According to r2SCAN+rVV10, Be/F co-substituted TiO2 (α-PbO2 type, 8 f.u., 1 Be replacing Ti and 2 F replacing O) (minimum-energy configuration among those examined, symmetry P1, at zero applied stress) (remark: not checked against measurements; the α-PbO2-type cell is partly reconstructed; the α-PbO2-type cell's phonons weren't tested) has an average bond length at the Ti sites of 1.931 Å, an effective number of nearest neighbors around Ti of 5.5, an average bond length at the Be sites of 1.651 Å and an effective number of nearest neighbors around Be of 3.8. At the r2SCAN+rVV10 level, Nd-doped rutile TiO2 with 2 Nd replacing Ti and 1 O vacancy per 16 formula units (minimum-energy configuration among those examined, symmetry P1, at zero applied stress) (remark: not checked against measurements; the rutile cell is partly reconstructed; the rutile cell can't hold a distortion that may lower it) shows an average bond length at the Ti sites of 1.923 Å, a min. Ti bond length of 1.775 Å, an effective number of nearest neighbors around Ti of 5.2, a Δr_max(Ti) from the ideal site of 0.55 Å, an average bond length at the Nd sites of 2.352 Å and a min. Nd bond length of 2.236 Å. At the r2SCAN+rVV10 level, the rutile modification of TiO2 ((001) epilayer at 25% of the pseudomorphic strain on IrO2, SG P42/mnm) (remark: not checked against measurements) shows an average bond length at the Ti sites of 1.950 Å, a min. Ti bond length of 1.946 Å, an effective number of nearest neighbors around Ti of 6, a Δr_max(Ti) from the ideal site of 0.00 Å and a Δr_max(O) from the ideal site of 0.01 Å. According to r2SCAN+rVV10, α-PbO2-type TiO2 with 1 Mg for Ti and 1 O vacancy in 16 formula units (lowest arrangement found, stress-free, space group P1) (remark: not checked against measurements; the α-PbO2-type cell's phonons weren't tested) has an average bond length at the Ti sites of 1.932 Å, an effective number of nearest neighbors around Ti of 5.4, an average bond length at the Mg sites of 1.999 Å and an effective number of nearest neighbors around Mg of 4.9. At the r2SCAN+rVV10 level, the (100) 180° DW in the tetragonal phase of PbTiO3 shows a lav(Ti), domain interior of 1.929 Å, a lav(Pb), domain interior of 2.644 Å, an average bond length of Ti at the domain wall of 1.971 Å, an average bond length of Pb at the domain wall of 2.823 Å, an avg. Pb bond length, DW migration TS of 2.831 Å and an avg. Ti bond length, DW migration TS of 1.995 Å. According to r2SCAN+rVV10, rutile TiO2 ((001) film clamped to the lattice of RhO2, space group P42/mnm) (remark: not checked against measurements) has an average bond length at the Ti sites of 1.938 Å, a min. Ti bond length of 1.922 Å, an effective number of nearest neighbors around Ti of 6, a Δr_max(Ti) from the ideal site of 0.00 Å and a Δr_max(O) from the ideal site of 0.01 Å. At the r2SCAN+rVV10 level, a (001) superlattice of rutile TiO2 and SnO2 (5 and 1 cation planes in turn, stress-free, space group Cmcm) (remark: not checked against measurements; the rutile cell can't hold a distortion that may lower it) shows an average bond length at the Ti sites of 1.956 Å, a min. Ti bond length of 1.897 Å, an effective number of nearest neighbors around Ti of 5.9, a Δr_max(Ti) from the ideal site of 0.10 Å, an average bond length at the Sn sites of 2.048 Å and a min. Sn bond length of 2.040 Å. According to r2SCAN+rVV10, rutile TiO2 with 1 Zn for Ti and 2 Sb for Ti in 8 formula units (lowest arrangement found, stress-free, space group Imm2) (remark: not checked against measurements) has an average bond length at the Ti sites of 1.950 Å, a min. Ti bond length of 1.826 Å, an effective number of nearest neighbors around Ti of 5.7, a Δr_max(Ti) from the ideal site of 0.18 Å, an average bond length at the Sb sites of 1.979 Å and a min. Sb bond length of 1.951 Å. According to r2SCAN+rVV10, the 8-formula-unit cell of α-PbO2-phase TiO2 containing 1 N and 1 F in place of O atoms (minimum-energy configuration among those examined, symmetry P1, at zero applied stress) (remark: not checked against measurements; the α-PbO2-type cell's phonons weren't tested) has an average bond length at the Ti sites of 1.943 Å and an effective number of nearest neighbors around Ti of 5.5. According to r2SCAN+rVV10, Sn-doped rutile TiO2 (1 Sn replacing Ti in 8 formula units) (coherent (101) epilayer on RuO2 substrate, SG P-1) (remark: not checked against measurements; for one orientation of the dopants) has an average bond length at the Ti sites of 1.946 Å, a min. Ti bond length of 1.913 Å, an effective number of nearest neighbors around Ti of 6, a Δr_max(Ti) from the ideal site of 0.06 Å, an average bond length at the Sn sites of 2.028 Å and a min. Sn bond length of 2.003 Å. According to r2SCAN+rVV10, anatase TiO2 with 1 Sc for Ti and 1 P for Ti in 8 formula units (lowest arrangement found, stress-free, space group Cm) (remark: not checked against measurements) has an average bond length at the Ti sites of 1.930 Å, a min. Ti bond length of 1.798 Å, an effective number of nearest neighbors around Ti of 5.7, a Δr_max(Ti) from the ideal site of 0.18 Å, an average bond length at the Sc sites of 2.093 Å and a min. Sc bond length of 1.964 Å. According to r2SCAN+rVV10, anatase-structured TiO2 ((001) film, -2% epitaxial strain, I41/amd structure) (remark: not checked against measurements) has an average bond length at the Ti sites of 1.931 Å, a min. Ti bond length of 1.904 Å, an effective number of nearest neighbors around Ti of 5.9, a Δr_max(Ti) from the ideal site of 0.00 Å and a Δr_max(O) from the ideal site of 0.04 Å. According to r2SCAN+rVV10, anatase TiO2 with 2 Dy for Ti and 1 O vacancy in 8 formula units (lowest arrangement found, stress-free, space group P1) (remark: not checked against measurements; the anatase cell is probably only metastable; the anatase cell is partly reconstructed) has an average bond length at the Ti sites of 1.900 Å, an effective number of nearest neighbors around Ti of 4.9, an average bond length at the Dy sites of 2.263 Å and an effective number of nearest neighbors around Dy of 6.4. At the r2SCAN+rVV10 level, Pb-doped rutile TiO2 with 1 Pb replacing Ti and 1 O vacancy per 16 formula units (lowest in energy of the arrangements tried, relaxed to σij = 0, Cm space group) (remark: not checked against measurements; the rutile cell is partly reconstructed; the rutile cell can't hold a distortion that may lower it) shows an average bond length at the Ti sites of 1.941 Å, a min. Ti bond length of 1.752 Å, an effective number of nearest neighbors around Ti of 5.6, a Δr_max(Ti) from the ideal site of 0.38 Å, an average bond length at the Pb sites of 2.295 Å and a min. Pb bond length of 2.192 Å. At the r2SCAN+rVV10 level, perovskite SrTiO3 with 1 Bi_Sr and 1 Li_Sr substitutions in 4 formula units (unstressed, most stable arrangement identified, Pm space group) (remark: not checked against measurements) shows an average bond length at the Ti sites of 1.925 Å, a min. Ti bond length of 1.800 Å, an effective number of nearest neighbors around Ti of 5.2, a Δr_max(Ti) from the ideal site of 0.26 Å and a Δr_max(O) from the ideal site of 0.38 Å. According to r2SCAN+rVV10, Y-doped α-PbO2-type TiO2 (2 Y_Ti + 1 V_O per 8 f.u.) (minimum-energy configuration among those examined, symmetry P1, at zero applied stress) (remark: not checked against measurements; the α-PbO2-type cell is probably only metastable; the α-PbO2-type cell is partly reconstructed; the α-PbO2-type cell's phonons weren't tested) has an average bond length at the Ti sites of 1.918 Å, an effective number of nearest neighbors around Ti of 5.1, an average bond length at the Y sites of 2.302 Å and an effective number of nearest neighbors around Y of 6.8. According to r2SCAN+rVV10, Ge-doped rutile TiO2 (1 Ge replacing Ti in 8 formula units) ((110) film, 0% epitaxial strain, C2/m structure) (remark: not checked against measurements; for one orientation of the dopants) has an average bond length at the Ti sites of 1.950 Å, a min. Ti bond length of 1.883 Å, an effective number of nearest neighbors around Ti of 5.9, a Δr_max(Ti) from the ideal site of 0.10 Å, an average bond length at the Ge sites of 1.904 Å and a min. Ge bond length of 1.888 Å. At the r2SCAN+rVV10 level, B-doped anatase TiO2 with 2 B substituting for Ti and 1 oxygen vacancy per 8 formula units (minimum-energy configuration among those examined, symmetry P1, at zero applied stress) (remark: not checked against measurements; the anatase cell is probably only metastable) shows an average bond length at the Ti sites of 1.917 Å, a min. Ti bond length of 1.723 Å, an effective number of nearest neighbors around Ti of 5.3, a Δr_max(Ti) from the ideal site of 0.32 Å, an average bond length at the B sites of 1.368 Å and a min. B bond length of 1.323 Å. At the r2SCAN+rVV10 level, La-doped rutile TiO2 with 2 La replacing Ti and 1 O vacancy per 8 formula units (minimum-energy configuration among those examined, symmetry P1, at zero applied stress) (remark: not checked against measurements; the rutile cell is probably only metastable; the rutile cell is partly reconstructed) shows an average bond length at the Ti sites of 1.895 Å, a min. Ti bond length of 1.730 Å, an effective number of nearest neighbors around Ti of 4.8, a Δr_max(Ti) from the ideal site of 0.75 Å, an average bond length at the La sites of 2.414 Å and a min. La bond length of 2.313 Å. According to r2SCAN+rVV10, rutile TiO2 with 1 Hf for Ti in 8 formula units ((101) film clamped to the lattice of RuO2, space group P-1) (remark: not checked against measurements; for one orientation of the dopants) has an average bond length at the Ti sites of 1.944 Å, a min. Ti bond length of 1.895 Å, an effective number of nearest neighbors around Ti of 5.9, a Δr_max(Ti) from the ideal site of 0.10 Å, an average bond length at the Hf sites of 2.044 Å and a min. Hf bond length of 2.021 Å. According to r2SCAN+rVV10, N-substituted rutile TiO2 with interstitial hydrogen (16-f.u. supercell, 1 N_O, 1 H_i) (lowest in energy of the arrangements tried, relaxed to σij = 0, Cm space group) (remark: not checked against measurements; the rutile cell can't hold a distortion that may lower it) has an average bond length at the Ti sites of 1.955 Å, a min. Ti bond length of 1.862 Å, an effective number of nearest neighbors around Ti of 5.9, a Δr_max(Ti) from the ideal site of 0.15 Å, a Δr_max(N) from the ideal site of 0.19 Å and a Δr_max(O) from the ideal site of 0.08 Å.